At the WC level, BaSrW2O8 (I-4) shows a directional harmonic mean hole mass ⟨1/m_h*⟩⁻¹ of 2.597 mₑ.

At the PBE+U level, MgZn3O4 (Pmm2) (+1.6% uniaxial strain along [100], other dimensions held) (remark: doubtful) shows a directional harmonic mean hole mass ⟨1/m_h*⟩⁻¹ of 0.730 mₑ.

At the PBE level, LaFeAl2O6 (R32, No. 155) (on the lattice of LaLuAl2O6) shows a directional harmonic mean hole mass ⟨1/m_h*⟩⁻¹ of 0.868 mₑ and a largest local spin magnetic moment μ_spin of 3.926 Bohr magnetons.

According to PBEsol, Sc5Al2N7 (C2/m, No. 12) (remark: doubtful: the gap is so narrow that the bands may be inverted) has a directional harmonic mean hole mass ⟨1/m_h*⟩⁻¹ of 0.400 mₑ.

At the PBE level, BaSrZr2O6 (P4/mmm) (remark: doubtful) shows a directional harmonic mean hole mass ⟨1/m_h*⟩⁻¹ of 1.228 mₑ.

At the optB88-vdW level, WMoS3Se (P3m1, No. 156) (+2% biaxial strain in the (0001) plane) shows a directional harmonic mean hole mass ⟨1/m_h*⟩⁻¹ of 0.700 mₑ, an energy difference ΔE with respect to the unstrained lattice of 12.11 meV atom⁻¹ and a mean in-plane stress σ_∥ (positive = tensile) of 4.947 GPa.

At the PBEsol level, Mg4HgO5 (R-3m, No. 166) (remark: doubtful) shows a directional harmonic mean hole mass ⟨1/m_h*⟩⁻¹ of 1.463 mₑ.

According to PBE, GeSnO2 (P4mm, No. 99) has a directional harmonic mean hole mass ⟨1/m_h*⟩⁻¹ of 1.142 mₑ.

According to PBE, vaterite CaCO3 (Ama2 model) (-1% biaxial strain in the (001) plane) (remark: doubtful) has a directional harmonic mean hole mass ⟨1/m_h*⟩⁻¹ of 2.765 mₑ.

According to PBEsol, LiAgF4 (P2_1/c, No. 14) (+1.5% uniaxial strain along [100]) (remark: doubtful) has a directional harmonic mean hole mass ⟨1/m_h*⟩⁻¹ of 4.473 mₑ.

According to PBEsol, BaAlBO3F2 (P-62c, No. 190) (-1% biaxial strain in the (0001) plane) (remark: doubtful) has a directional harmonic mean hole mass ⟨1/m_h*⟩⁻¹ of 3.940 mₑ.

At the PBE+D3 level, Ge4N4OS (Cm) shows a directional harmonic mean hole mass ⟨1/m_h*⟩⁻¹ of 2.078 mₑ.